First-principles data

Task: estimate the r²SCAN + a Boltzmann size-effect model result for orthorhombic Ta3B4 in #71 ((100) surface orientation, [010] transport direction, no grain boundaries, purely diffuse surface scattering) (remark: not checked against measurements; its bulk resistivity comes from a calculation that missed its lab check).
Answer: square-wire resistivity at 295 K (5 nm wide) 35.7 μΩ cm, square-wire resistivity at 295 K (10 nm wide) 22.6 μΩ cm and square-wire resistivity at 295 K (20 nm wide) 16.0 μΩ cm